First-principles data

Compound & Space group & Case & Functional & Remark & Result \\
\hline
C at an interstitial position in the asymmetric Σ33 interface between ($\bar{2}$ $\bar{1}$3 5)- and ($\bar{3}$ $\bar{3}$ 2)-faced bcc Mo grains, 33.6° misorientation & - & site ranked 72 of 76 from the most stable by a learned potential, 0.72 solute atoms per nm² & RPBE & not checked against measurements & solute segregation energy with respect to the most stable solute site in bulk Mo (negative for attraction) 0.02 eV \\
monoclinic HfO$_{2}$ & P2$_{1}$/c, #14 & Cu-on-Hf substitution, net spin 2 μB at charge -1 and 1 μB at charge -2, in a metastable form at charge -1 & HISS & such values missed their lab check & vertical luminescence energy for conduction-band electron capture, initial defect charge -1 3.17 eV; vertical photoionization energy for electron emission from charge state -2 6.14 eV \\
amorphous In-Ga-Zn oxide (In:Ga:Zn = 2:1:2) & - & In atom (bonded to 5 O; 3.90 Å from the defect) at an O vacancy (charge 0; the missing O was bonded to 1 In, 1 Ga and 2 Zn; nearest metals Zn at 1.5 Å, Ga at 1.7 Å, In at 1.9 Å, Zn at 2.6 Å and Zn at 3.6 Å) & r2SCAN & such values missed their lab check, which had only other elements; a learned potential made the glass; the sign means little, as η is near 1 & QCC C_Q for In-115 157 MHz; quadrupolar asymmetry parameter η$_{Q}$ 0.92 \\
WC & P$\bar{6}$m2, #187 & vacancy-assisted Cu migration, on W's site, paired with a vacancy of W & optB86b-vdW on r2SCAN geometries & not checked against measurements & E$_{b}$(solute–vacancy), with E$_{b}$ > 0 for attraction 0.62 eV \\
amorphous phase of GeO$_{2}$ & - & reaction Ge-O + HF → Ge-F + H-O of one molecule with one Ge-O bond, at one 1.76 Å bond picked as typical, with the attacked Ge bonded to O at 1.74, O at 1.76, O at 1.76 and O at 1.77 Å, and the leaving O to 2 Ge at an angle of 126° to the bond & r2SCAN+rVV10 & a learned potential made the glass; the attacked bond doesn't fully break & ZPE correction to the barrier measured from the separated reactants (free gas and empty glass) 0.00 eV; change in zero-point energy on reaction (from the free molecule and the empty glass) 0.11 eV \\
the product complex of the gas-phase ligand exchange MoOF4 + AlI3 → MoOF3I + AlFI2 & - & singlet & ωB97X-V & - & F···Al separation in the additional bonding contact between the reactants 1.81 Å; Mayer bond order for the additional inter-reactant F-Al bond 0.59; Hirshfeld fragment charge (first reactant) -0.07 e \\
quartz (SiO$_{2}$) & P3$_{2}$21, #154 & defect pair of F at an interstitial site and a C-on-O substitution, in its lowest form at each charge & r2SCAN & not checked against measurements & (0/+) thermodynamic transition level above the valence band edge 1.49 eV; pressure derivative of the (+1/0) level position above the valence-band maximum 38 meV/GPa; pressure coefficient of the (+1/0) transition level relative to the conduction band, as depth below the CBM 56 meV/GPa \\
α-Si3N4 & P31c & P on N's site, on the 6c site with 3 Si neighbours at a mean 1.73 Å & r2SCAN with HSE06 band edges & - & maximum stable charge state 2 e; lowest stable net charge -2 e \\
the reaction Ir(acac)3(g) + 57/2 O3(g) → Ir(s) + 9 CO2(g) + 6 CO(g) + 57/2 O2(g) + 21/2 H2O(g) & - & acac: acetylacetonate & ωB97M(2) with measured sublimation enthalpies & the same calculation in ωB97M-V missed its lab check & ΔH(298 K) of reaction -109.80 eV \\
single H$_{2}$ molecule in an interstitial position in low-density (5.53 g/cm³) amorphous InGaZnO$_{4}$ & - & mean over sites beside voids, Fermi level at the conduction band minimum, against H2 gas & HSE06 (relaxed in HSE06) & a learned potential made the glass; not checked against measurements & energy to form the defect with net charge 0 and H$_{2}$ intact 0.05 eV \\
YAG (Y$_{3}$Al$_{5}$O$_{12}$) & - & Ru-on-Al substitution, on the 16a site with 6 O neighbours at a mean 1.92 Å, with the pure elements as reservoirs & r2SCAN with HSE06 band edges & not checked against measurements & midgap formation energy 6.56 eV; energetically most favorable charge state, Fermi level halfway between VBM and CBM 1 e \\
4H-SiC & P63mc & Mg on Si's site next to interstitial C, 4H polytype, charge 0, on the Si site with 4 C at 1.88 to 1.89 Å and the C site with 4 Si at 1.88 to 1.90 Å, atom: C with 1 C at 1.24 Å, 2 Si at 1.88 to 1.91 Å and 1 Mg at 2.26 Å, part of the defect & PBEsol ΔSCF on r2SCAN geometries & such values missed their lab check; less sure, as charge may have moved towards the hole & C 1s core-level shift with respect to the site-averaged pristine bulk value 1.02 eV \\
Σ3 (111)[1$\bar{1}$0] symmetric tilt grain boundary of CsCl-structured RuAl with substitutional Si on Ru sites & - & 3.24 solute atoms per nm² & r2SCAN + Landauer transport & this method missed its lab check on pure metals' clean boundaries; may not be converged & solute contribution to the specific grain boundary resistance 0.56 fΩ m²; resistance-area product 2.06 fΩ m²; average reflection probability R 74.1 %; specific Landauer conductance (per unit area) 0.3592 ×10¹⁵ S/m² \\
α-AlF3(01-12) with one added AlF3 unit & - & reaction Al* + 3 F* + SiI4(g) → AlF2I(g) + SiFI3(g) at the added Al atom (originally bonded to 5 F), 1.92 nm² cell & RPBE//r2SCAN+rVV10 & r2SCAN+rVV10 missed its lab check on which materials etch & overall reaction energy per removed atom 1.61 eV \\
SiMe3Cl adsorbed on Si0.5Ge0.5(100), with OH on each dimer's Si and H on its Ge, on alternate sides of the row & - & coverage 0.82 per nm², intact & RPBE-D3//r2SCAN+rVV10 & not checked against measurements; one random arrangement of the alloy & adsorption energy E$_{ads}$ (negative = exothermic) -0.50 eV \\
amorphous indium gallium zinc oxide (In:Ga:Zn = 4:2:3 in atomic ratio) with interstitial hydrogen & - & 168-atom sample no. 2 & DD-PBE0 & a learned potential made the glass; the activation energy is too high, to judge by measurements & long-range migration enthalpy E$_{m}$ from the ground-state site, q = +1 1.49 eV \\
the gas-phase reaction MoF4(OH) → MoF4 + OH & - & - & a collision-limit estimate on ωB97M(2)//PBE0-D3(BJ) & not checked against measurements & upper limit of log10 k∞ (k∞ in s⁻¹) at 200 °C -19.3; upper limit of log10 k∞ (k∞ in s⁻¹) at 300 °C -12.8; upper limit of log10 k∞ (k∞ in s⁻¹) at 400 °C -8.3 \\
electron-attachment-induced cleavage of vapor-phase SiH$_{3}$(NC$_{4}$H$_{8}$) into neutral SiH$_{2}$(NC$_{4}$H$_{8}$) and the atomic hydrogen anion & - & ligand: pyrrolidino & CCSD(T)//ωB97X-D3(BJ) & not checked against measurements & minimum energy thermochemically required for the reaction at 0 K 3.07 eV \\
amorphous oxide with a metal composition of In:Ga:Zn = 1:3:2 & - & Ga atom (neighbours O at 1.83, 1.85 and 1.92 Å; H at 1.57 Å; nearest metal Ga at 2.88 Å; 1.57 Å from the defect) at an O vacancy holding one H (charge -1; as H on metal; the missing O was bonded to 1 In and 3 Ga; nearest metals Ga at 1.8 Å, Ga at 2.2 Å, In at 2.2 Å, Ga at 2.4 Å and Ga at 3.0 Å) & r2SCAN & not checked against measurements; a learned potential made the glass; metals trap two of the electrons, and in HSE06 such forms are almost never as stable as charge +1; includes a lasting rearrangement of the glass; without the cell's charged background, about 0.2 eV higher per unit of positive charge; with the core hole its sign may differ & initial-state chemical shift of the Ga 1s binding energy from its mean in the defect-free film 0.03 eV; initial-state ΔBE(Ga 1s) vs. the same atom without the defect -0.12 eV \\
reaction iPr-amd* → CH3CH(CH3)NC(CH3)NC(CH3)CH3* + H* on Cu(111) & - & iPr-amd: N,N'-diisopropylacetamidinate & r2SCAN+rVV10//rev-vdW-DF2 & the same calculation in rev-vdW-DF2 missed its lab check & activation energy from the adsorbed reactant 1.08 eV \\
gaseous SF5 & - & name: sulfur pentafluoride & binary-encounter-Bethe (BEB) theory on Hartree-Fock orbitals with an ωB97M-V threshold & not checked against measurements & electron energy at the ionization cross section maximum 127 eV \\
gaseous GeF2Cl & - & name: chlorodifluorogermyl radical & binary-encounter-Bethe (BEB) theory on Hartree-Fock orbitals with an ωB97M-V threshold & not checked against measurements & total electron-impact ionization cross section at 12 eV 0.0775 Å²; total electron-impact ionization cross section at 15 eV 0.440 Å²; total electron-impact ionization cross section at 20 eV 1.68 Å²; total electron-impact ionization cross section at 30 eV 4.05 Å²; total electron-impact ionization cross section at 50 eV 6.32 Å²; total electron-impact ionization cross section at 70 eV 7.05 Å² \\
the gas-phase ion-pair formation e⁻ + Me-amd → CH3NC(CH3)N⁺ (rearranged) + CH3⁻ + e⁻ & - & parent molecule: the neutral radical of the N,N'-dimethylacetamidinato ligand & CCSD(T)//ωB97X-D3(BJ) & not checked against measurements & minimum energy thermochemically required for the reaction at 0 K 9.83 eV \\
bixbyite-type In$_{2}$O$_{3}$(111) with 1.7 HF per nm² adsorbed on the clean surface & - & 1.78 nm² cell & HSE06//r2SCAN+rVV10 & - & VBM position of the slab on the absolute vacuum scale -6.87 eV; slab E$_{C}$ relative to the vacuum level -4.48 eV \\
initially bare AlN(10-10), after adsorbing 19.4 H per nm² & - & 0.93 nm² cell & r2SCAN+rVV10 & a rebuilt layer, which a real surface needn't reach; from a provisional projection & average H–N ICOHP of added H bonded to 1 N -8.79 eV; ⟨ICOBI⟩(H–N), added H, CN_N = 1 0.85 \\
atomic C adsorbed on Al/Ni-terminated NiAl(110) precovered with 10.7 O per nm² & - & 0.94 nm² cell & rev-vdW-DF2 & this method missed its lab check on clean surfaces; the surface itself rearranges & formation energy with CH$_{4}$(g) and H$_{2}$(g) as reference states 2.23 eV; adsorption energy relative to that on the clean surface (positive = destabilized) 0.22 eV \\
Re & P6$_{3}$/mmc, #194 & H at an interstitial site, most stable site, H next to 6 Re & r2SCAN & rough, from a coarse k-mesh & relaxation volume ΔV$_{rel}$ 1.8 Å^3 \\
TiSi2 & Fddd & Li migration by the vacancy mechanism, on Si's site, paired with a vacancy of Si, axes a < b < c, rich limits set by the pure elements or spontaneous vacancies, ignoring other compounds & PBEsol on r2SCAN geometries & the same calculation in r2SCAN missed its lab check; diffusion in real samples may be far faster & activation energy of diffusion with equilibrium vacancies, Ti-rich 2.54 eV; activation energy of diffusion with equilibrium vacancies, Si-rich 3.55 eV \\
gaseous BiMe2(NiPr2) & - & - & PBE0-D3(BJ) & - & dipole moment 0.52 D; energy of the highest-lying occupied molecular orbital -5.55 eV; calculated frontier orbital energy gap 5.29 eV; zero-point vibrational energy 697.4 kJ mol⁻¹; standard molar entropy at 298 K 530 J/(mol K); harmonic wavenumber of the strongest infrared band 1230 cm-1 \\
electron-attachment-induced cleavage of vapor-phase SbOF$_{3}$ into neutral SbF$_{3}$ and the atomic oxygen anion & - & - & CCSD(T)//ωB97X-D3(BJ) & not checked against measurements & minimum energy thermochemically required for the reaction at 0 K 0.73 eV \\
reaction of H$_{3}$PO$_{4}$ with Ga(OH)$_{2}$(H$_{2}$O)–NH$_{2}$ (model compound for GaN) that cleaves the Ga–N linkage in aqueous solution & - & 3 further explicit waters, etchant at 1 mol/L, a path on which the metal first binds the new group & LC-ωPBE-D3(BJ)/SMD//B3LYP-D4 & this method missed its lab check; the metal has fewer neighbors than in many solids, so may react far more easily than its film; the metal may hold too few waters; ωB97M-V's barriers on metals are below measured ones & ΔG‡(25 °C, largest rise from reactants or any earlier minimum) 56.8 kJ mol⁻¹; log10(k$_{Eyring}$/s⁻¹) per bond at 25 °C with 1 mol/L etchant 2.8 \\
Si(100)-p(2×2) + 10.2 H/nm², adsorbed on the bare buckled-dimer surface & - & 1.18 nm² cell & HSE06//r2SCAN+rVV10 & a rebuilt layer, which a real surface needn't reach; r2SCAN+rVV10 missed its lab check on level shifts & VBM position of the slab on the absolute vacuum scale -5.50 eV; slab E$_{C}$ relative to the vacuum level -3.56 eV \\